DFT results

At the HSE06 ΔSCF on r2SCAN geometries level, a metal with a share of the trapped electrons at an O vacancy holding one H (charge -1; with two electrons trapped on metals) in a-InGaZnO4 (cooling rate 270 K/ps) (remark: not checked against measurements; a learned potential made the glass; without the cell's charged background, about 0.2 eV higher per unit of positive charge; most sites may ionize in a larger cell; most sites include a lasting rearrangement of the glass; most sites are probably less stable than at charge +1) shows a site-averaged Zn 2p CLS (11 Zn sites, site BE minus mean Zn BE in the defect-free film) of -0.13 eV, a Zn 2p binding energy minus its mean value in the defect-free film (minimum over 11 Zn sites) of -1.31 eV and a highest Zn 2p core-level shift among 11 Zn sites, relative to the mean Zn 2p binding energy of the defect-free film of 0.56 eV. At the r2SCAN ΔSCF level, a metal with a share of the trapped electrons at an O vacancy (charge 0) in non-crystalline Ga-Zn oxide of metal composition Ga:Zn = 1:1 (remark: not checked against measurements; a learned potential made the glass; some sites include a lasting rearrangement of the glass) shows a highest Zn 2p core-level shift among 21 Zn sites, relative to the mean Zn 2p binding energy of the defect-free film of 0.78 eV, a 1σ width of the Zn 2p core-level shift (CLS) distribution for the 21 sites where that species is Zn of 0.29 eV, a Zn 2p core-level shift (CLS) averaged over the 5 sites with 2 O as bonded neighbours and referenced to the mean Zn binding energy in the defect-free film of 0.38 eV and a Zn 2p core-level shift (CLS) averaged over the 16 sites with 3 O as bonded neighbours and referenced to the mean Zn binding energy in the defect-free film of 0.09 eV. At the r2SCAN ΔSCF level, a Zn atom (with a share of the trapped electrons; neighbours O at 2.00, 2.06 and 2.12 Å; nearest metal Ga at 2.55 Å; 2.35 Å from the defect) at interstitial H (charge -1; as a hydroxyl; nearest metals Ga at 2.3 Å, Zn at 2.3 Å, Zn at 2.6 Å, Zn at 2.7 Å and Zn at 2.8 Å) in amorphous In-Ga-Zn oxide (In:Ga:Zn = 1:3:6) (remark: not checked against measurements; a learned potential made the glass; metals trap two of the electrons, and in HSE06 such forms are almost never as stable as charge +1; without the cell's charged background, about 0.2 eV higher per unit of positive charge) shows a Zn 2p XPS binding energy shift vs. the mean over Zn atoms in the defect-free film of 0.03 eV. According to LAK ΔSCF on r2SCAN geometries, a Zn atom (neighbours O at 1.83, 1.88 and 1.99 Å; nearest metal Zn at 2.88 Å; 2.19 Å from the defect) at an O vacancy (charge +2; the missing O was bonded to 2 In and 1 Zn; nearest metals In at 2.1 Å, Zn at 2.2 Å, In at 2.3 Å, Zn at 2.6 Å and Zn at 3.2 Å) in non-crystalline In-Zn oxide of metal composition In:Zn = 1:2 (remark: not checked against measurements; a learned potential made the glass; without the cell's charged background, about 0.2 eV higher per unit of positive charge) has a Zn 2p XPS binding energy shift vs. the mean over Zn atoms in the defect-free film of 1.07 eV. According to r2SCAN ΔSCF, a metal with a share of the trapped electrons at interstitial H (charge -1; with two electrons trapped on metals) in non-crystalline In-Zn oxide of metal composition In:Zn = 2:1 (remark: not checked against measurements; a learned potential made the glass; without the cell's charged background, about 0.2 eV higher per unit of positive charge; most sites may ionize in a larger cell; some sites aren't minima in HSE06; some sites include a lasting rearrangement of the glass; most sites are probably less stable than at charge +1) has a site-averaged Zn 2p CLS (6 Zn sites, site BE minus mean Zn BE in the defect-free film) of -0.07 eV, a Zn 2p binding energy minus its mean value in the defect-free film (minimum over 6 Zn sites) of -0.43 eV and a highest Zn 2p core-level shift among 6 Zn sites, relative to the mean Zn 2p binding energy of the defect-free film of 0.31 eV. At the HSE06 ΔSCF on r2SCAN geometries level, a Zn atom (with a share of the trapped electrons; neighbours O at 1.91, 1.99 and 2.16 Å; nearest metal Ga at 2.34 Å; 2.56 Å from the defect) at interstitial H (charge -1; as a hydroxyl; nearest metals Zn at 2.5 Å, Ga at 2.5 Å, Zn at 2.6 Å, Ga at 2.8 Å and Ga at 3.0 Å) in non-crystalline Ga-Zn oxide of metal composition Ga:Zn = 5:1 (remark: not checked against measurements; a learned potential made the glass; metals trap two of the electrons; without the cell's charged background, about 0.2 eV higher per unit of positive charge) shows a Zn 2p XPS binding energy shift vs. the mean over Zn atoms in the defect-free film of -0.78 eV. According to r2SCAN ΔSCF, a Zn atom (neighbours O at 1.91, 1.97, 1.97 and 2.01 Å; nearest metal In at 3.01 Å) in non-crystalline In-Zn oxide of metal composition In:Zn = 5:1 (defect-free quenched configuration #5) (remark: not checked against measurements; a learned potential made the glass) has a Zn 2p XPS binding energy shift vs. the mean over Zn atoms in the defect-free film of -0.15 eV. According to HSE06 ΔSCF on r2SCAN geometries, a Zn atom (neighbours O at 1.98, 1.98 and 2.00 Å; H at 1.69 Å; nearest metal Zn at 2.92 Å; 1.69 Å from the defect) at an O vacancy holding two H (charge +2; as one H on metal and a hydroxyl; the missing O was bonded to 2 In and 2 Zn; nearest metals Zn at 1.9 Å, Zn at 1.9 Å, In at 2.6 Å, In at 2.9 Å and Zn at 3.3 Å) in non-crystalline In-Zn oxide of metal composition In:Zn = 1:5 (remark: not checked against measurements; a learned potential made the glass; without the cell's charged background, about 0.2 eV higher per unit of positive charge) has a Zn 2p XPS binding energy shift vs. the mean over Zn atoms in the defect-free film of 0.12 eV. According to HSE06 ΔSCF on r2SCAN geometries, a metal with a share of the trapped electrons at interstitial H (charge -1; with two electrons trapped on metals) in amorphous In-Zn oxide (In:Zn = 1:3) (remark: not checked against measurements; a learned potential made the glass; without the cell's charged background, about 0.2 eV higher per unit of positive charge; most sites may ionize in a larger cell; some sites include a lasting rearrangement of the glass; most sites are probably less stable than at charge +1) has a site-averaged Zn 2p CLS (20 Zn sites, site BE minus mean Zn BE in the defect-free film) of -0.20 eV, a Zn 2p binding energy minus its mean value in the defect-free film (minimum over 20 Zn sites) of -0.80 eV and a highest Zn 2p core-level shift among 20 Zn sites, relative to the mean Zn 2p binding energy of the defect-free film of 0.37 eV. At the r2SCAN ΔSCF level, a Zn atom (neighbours O at 1.85, 1.85 and 1.91 Å; nearest metal Zn at 2.96 Å; 2.18 Å from the defect) at an O vacancy (charge +2; the missing O was bonded to 1 Ga and 2 Zn; nearest metals Zn at 1.8 Å, Ga at 1.9 Å, Zn at 2.2 Å, Ga at 3.1 Å and Zn at 3.4 Å) in non-crystalline Ga-Zn oxide of metal composition Ga:Zn = 1:2 (remark: not checked against measurements; a learned potential made the glass; includes a lasting rearrangement of the glass; without the cell's charged background, about 0.2 eV higher per unit of positive charge) shows a Zn 2p XPS binding energy shift vs. the mean over Zn atoms in the defect-free film of 0.95 eV. At the LAK ΔSCF on r2SCAN geometries level, a random atom in a-InGaZnO (In:Ga:Zn = 2:3:1) (defect-free) (remark: not checked against measurements; a learned potential made the glass) shows a Zn 2p core-level shift (CLS) averaged over the 4 sites with 5 O as bonded neighbours and referenced to the mean Zn binding energy in the defect-free film of 0.12 eV.